Compound  Symmetry  System  Functional  Remark  Substitution energy E_sub [eV]
A15 SnTa3  -  Bi-on-Ta substitution, 1 in every 24 substituted  PBEsol  -  1.70
Al6Ge5  R-3c, no. 167  Si-on-Al substitution, 1 in every 24 substituted  PBEsol+D3(BJ)  doubtful: it includes the strain energy of another functional's geometry  0.77
ullmannite-type IrSbSe  P213  Ru substituting for Ir, 1 in 8  PBEsol  -  0.88
Ga2In4PAs5  C2, no. 5  Sn-on-In substitution (next to 3 As and 1 P), 1 in every 12 substituted  MS-B86bl  doubtful: it includes the strain energy of another functional's geometry  0.66
GeSi11  R3, no. 146  In-on-Ge substitution, 1 in every 4 substituted  vdW-DF3-opt2  doubtful  1.22
Mn3CrV4  P4/mmm, no. 123  Mo-on-Cr substitution, 1 in every 4 substituted  BEEF-vdW  doubtful: it includes the strain energy of another functional's geometry  0.36
indium(I) selenide  P-3m1, no. 164  Pb-on-In substitution, 1 in every 18 substituted  SevenNet-0 (machine-learned potential)  -  0.04
α-PbO2-type GeO2  Pbcn  Se substituting for O, 1 in 16  optPBE-vdW  -  6.39
ilmenite-type cadmium metastannate  -  Al-on-Cd substitution, 1 in every 8 substituted  PBEsol  -  -2.73
Cu2MgSiS4  Pmn21, no. 31  Pb-on-Cu substitution, 1 in every 8 substituted  r²SCAN+rVV10+SOC  -  2.59
Nb6Mg3O11  P-3m1, no. 164  Br-on-O substitution (next to 1 Mg and 3 Nb), 1 in every 22 substituted  r²SCAN+D3(BJ)-ATM  doubtful: it includes the strain energy of another functional's geometry  4.10
A15 SnMo3  -  Ta-on-Sn substitution, 1 in every 8 substituted  PBEsol  -  0.17